1. MgGeN2 in R-3m, rhombohedral: PBEsol bulk modulus B 198 GPa
2. NaBiS2 in Cccm, orthorhombic: MACE-MPA-0 (machine-learned potential) bulk modulus B 42 GPa
3. Li3As in Fm-3m, cubic: SevenNet-0 (machine-learned potential) bulk modulus B 46 GPa
4. rutile TiO2: SCAN bulk modulus B 237 GPa [expt.: bulk modulus 222 GPa (rutile, 298 K)]
5. KScHf2O6 in Amm2, orthorhombic: MACE-MPA-0+D3(BJ) (machine-learned potential) bulk modulus B 141 GPa
6. Ga2Al2SbPAs2 in Aem2: PET-OMat-S (machine-learned potential) bulk modulus B 61 GPa
7. Cs3BrI2 in C2/m: PBEsol bulk modulus B 14 GPa
8. wurtzite CdS in P6_3mc, hexagonal: PET-OMat-S (machine-learned potential) bulk modulus B 53 GPa [expt.: bulk modulus 62.7 GPa (greenockite, single crystal, 298 K, adiabatic)]